Nb₂NdO₆F [Imma] by r2SCAN+rVV10 (remark: 4f levels left out) => calculated energy gap 2.95 eV
Au₇Ba₄SbF₃₂ [P1] by HSE => calculated energy gap 3.78 eV